Simulation summary

orthorhombic IrSiP (Pmn2$_{1}$, orthorhombic) by r2SCAN → compression modulus 203 GPa
trigonal MgYCuP$_{2}$ (P3m1, trigonal) by PET-OMAD-S (machine-learned potential) → compression modulus 80 GPa